Simulation summary

## TaW3Mo4 intermetallic [Pmmm], +0.75% isotropic strain within the (100) plane
EAM (force field) results
average volume per atom: 16.2 Å³/atom

## Ba2MgSbO6 [Fm-3m]
vdW-DF2 results
average DOS within approximately ±0.2 eV of the Fermi level: 0.784 states/eV per atom
G_H: 56.94 GPa
modulus of elasticity (Hill average): 144.6 GPa
c11: 163.2 GPa
c12: 74.96 GPa
c44: 67.52 GPa

## CsLiZnSe2 (cesium lithium zinc selenide) [I-4m2]
DFT-HSE06 results
computed electronic band gap: 2.99 eV

## wurtzite magnesium telluride, -3% [11-20] uniaxial strain
DFT (LDA) results
lowest zone-center optical phonon frequency (negative if imaginary): 33.91 1/cm
direction-averaged optical dielectric constant: 5.635
polarization-averaged long-wavelength refractive index: 2.374

## Ba2Cd3AgGe4 [C222]
DFT-PBEsol results
bulk elastic modulus: 57 GPa

## GaSeI [C2/m]
DFT (LDA) results
average volume per atom: 29.7 Å³/atom

## Cd2SnSiAs4 [I-42m], +2.4% [100] uniaxial strain
DFT-r2SCAN results
average DOS within approximately ±0.2 eV of the Fermi level: 0.051 states/eV per atom
energy difference ΔE with respect to the unstrained lattice: 2.243 meV atom⁻¹
longitudinal stress in uniaxial tension (+) or compression (−): 1.176 GPa

## PbCd3Se2Te2 [Cm]
DFT-r2SCAN results
m_e*: 0.25 m₀

## LuBiV2O8 (lutetium bismuth vanadium oxide) [I-4m2]
DFT-r2SCAN results
m_e*: 1.58 m₀

## WRh intermetallic [Pmma]
HISS results
remark: without LO-TO splitting
highest-frequency Γ mode without LO–TO splitting: 226 1/cm

## BaCaPd intermetallic [P21/m]
DFT-HSE06 results
bulk elastic modulus: 18 GPa

## Mg3CdSSeTe2 [Cm], at 1 GPa
DFT-r2SCAN results
cell length a: 8.692 Å
b-axis length: 8.682 Å
lattice constant c: 7.473 Å
density: 3.991 g cm⁻³
average nearest-neighbor distance ⟨d_NN⟩: 2.567 Å
smallest first-neighbour distance of magnesium: 2.462 Å